Formula	System	Functional	Remark	Quadrupole coupling C_Q of ¹⁷O [MHz]
indium zinc oxide (amorphous, 2 In per 1 Zn)	O atom (bonded to 2 In and 2 Zn at 1.95 to 2.24 Å), no defects, quench #8	LAK on r2SCAN geometries	such values missed their lab check; a learned potential made the glass	1.70
amorphous In-Ga oxide (In:Ga = 2:1)	O atom (bonded to 2 In and 1 Ga; 3.00 Å from the defect) at an O vacancy holding two H (charge +2; as one H on metal and a hydroxyl; the missing O was bonded to 1 In and 2 Ga; nearest metals Ga at 2.0 Å, Ga at 2.1 Å, In at 2.4 Å, In at 3.0 Å and Ga at 3.7 Å)	HSE06 on r2SCAN geometries	such values missed their lab check; a learned potential made the glass	4.50